DFT results

compound, space group, method, remark, result
Ta6Nb, R-3, r2SCAN, -, lattice constant a 12.36 Å; lattice constant c 2.864 Å; density 15.50 g/cm³; mean distance to the nearest neighbour 2.847 Å
LiGa3As2Te2, P-4m2, PET-OMat-S (machine-learned potential), without LO-TO splitting, top optical phonon 347 cm-1
TiRu2, Fd-3m, HISS+SOC, -, density of states within about 0.2 eV of the Fermi level 0.787 states/eV per atom; shear modulus (Hill average) 34.89 GPa; Young's modulus (Hill average) 100.2 GPa; elastic constant C11 298.3 GPa; elastic constant C12 245.5 GPa; elastic constant C44 42.05 GPa
Cs2PbClI4Br, I4mm, BLYP, -, density of states within about 0.4 eV of the Fermi level 0.444 states/eV per atom